Calculated properties

fluorinated anatase TiO$_2$(001) with 4.7 terminal F per nm², after adsorption of 1.6 HF per nm², 1.28 nm² slab cell / rev-vdW-DF2//r2SCAN+rVV10 (remark: a rebuilt layer, which a real surface needn't reach) / surface-modification-induced change in vacuum level relative to the electrostatic potential at the slab center -0.52 eV
amorphous Ga-Zn oxide (Ga:Zn = 5:1), O atom (bonded to 3 Ga at 1.83 to 1.93 Å) (the lower in coupling of 2 such), defect-free, quenched sample 8 / HSE06 on r2SCAN geometries (remark: such values missed their lab check; a learned potential made the glass) / ¹⁷O quadrupole coupling constant (C_Q) 5.62 MHz
zinc blende GaAs [F-43m, #216], Ga on the As site complexed with substitutional C on the As site (Ga$_{As}$–C$_{As}$), charge -1, Cs symmetry, local vibrational mode: the 2nd highest of 3 / RPBE at r2SCAN's lattice (remark: the structure may be metastable in r2SCAN; may depend on the cell's size and k-points) / harmonic vibrational wavenumber 563 cm⁻¹
amorphous indium gallium oxide with an atomic In:Ga ratio of 1:2, O atom (bonded to 2 In and 1 Ga at 1.84 to 2.18 Å), defect-free quenched configuration #8 / r2SCAN (remark: such values missed their lab check; a learned potential made the glass) / ¹⁷O quadrupole coupling constant (C_Q) 5.84 MHz / EFG asymmetry parameter η 0.20
H-terminated Si$_{0.5}$Ge$_{0.5}$(100)-(2×1) (one H per dimer atom), band of the antisymmetric C-H stretch of CH2 bonded to C and N (one mode per cell) at the reacting site after the step Si-H* + Hf(NEtMe)4 → Si-Hf(NEtMe)3* + HNEtMe, 1.2 nm² per periodic cell / rev-vdW-DF2 (remark: one random arrangement of the alloy; the product may have lower forms) / mean bond distance of the stretching bonds 1.113 Å
diamond cubic Si [Fd-3m], In on Si's site next to interstitial Fe, net spin 4 μB at charge +1 and 3 μB at charge 0 / r2SCAN (remark: one charge would lose its carrier to a band; this method missed its lab check) / trap level E$_t$ − E$_v$ (+1/0) -0.07 eV / trap depth E$_c$ − E$_t$ (+1/0) 0.85 eV
amorphous InGaZnO_x (In/Ga/Zn molar ratio 1/2/1), O atom (bonded to 1 In, 2 Ga and 1 Zn; 3.70 Å from the defect) at an O vacancy holding one H (charge +1; as H on metal; the missing O was bonded to 2 Ga and 1 Zn; nearest metals Ga at 1.6 Å, Zn at 2.6 Å, Ga at 2.7 Å, Ga at 2.9 Å and Ga at 3.1 Å) / LAK on r2SCAN geometries (remark: such values missed their lab check; a learned potential made the glass) / ¹⁷O quadrupole coupling constant (C_Q) 1.05 MHz
bare Pd(111) surface, ordered monolayer of the amine C18H39N (R-NH2 → RNH2*, R = octadecyl), grafting density 5.09 molecules/nm², 1 per simulation cell / rev-vdW-DF2 (remark: this kind of calculation missed its lab check; r2SCAN+rVV10's magnetism here may be an artefact; such changes were mostly too negative) / ΔΦ -3.26 eV
monoclinic HfO$_2$ [P2$_1$/c, #14], substitutional Pd on the Hf site (Pd$_{Hf}$), charge +2, spin 1, about C1 symmetry, nucleus: Hf with 7 O at 2.02 to 2.29 Å, 2.29 Å from the atom with the most spin / HSE06 (remark: hardly checked against measurements for such a metal; the isotropic part lacks core polarization) / A$_{iso}$(¹⁷⁷Hf) -14.1 MHz / ¹⁷⁷Hf dipolar HFC A$_{dip}$ (A∥ = A$_{iso}$ + 2A_dip) -0.46 MHz
Ir(CH$_2$CHCH$_2$)(CO)$_3$* → Ir(CH$_2$CHCH)(CO)$_3$* + H* on Ir(211) precovered with 5.5 H/nm², slab cell with a surface area of 1.82 nm² / r2SCAN+rVV10//rev-vdW-DF2 (remark: the same calculation in rev-vdW-DF2 missed its lab check on clean surfaces' barriers; an adsorbed state may be short-lived; it may split as it lands) / intrinsic activation energy of the surface step, from the adsorbed reactant 0.62 eV
amorphous InGaZnO_x (In/Ga/Zn molar ratio 3/2/1), O atom (bonded to 3 In; 3.19 Å from the defect) at interstitial H (charge +1; as a hydroxyl; nearest metals Ga at 2.5 Å, In at 2.6 Å, Ga at 2.6 Å, In at 2.7 Å and In at 2.8 Å) / HSE06 on r2SCAN geometries (remark: such values missed their lab check; a learned potential made the glass) / ¹⁷O quadrupole coupling constant (C_Q) 5.22 MHz
TiN(111) with NH adsorbed at 100% of the lattice positions that the next N atoms would occupy, Al atom (bonded to 3 C, and to N of the surface) of intact adsorbed AlMe3, θ = 1.08 nm⁻² / RPBE ΔSCF on r2SCAN+rVV10 geometries (remark: its lab check passed, but had no case like this; an idealized termination; its calibration, in a metal, may not carry over; the hole is probably overscreened in this small cell) / E$_B$(Al 2p3/2) (E$_F$ = 0, calibrated to one experimental line) 72.62 eV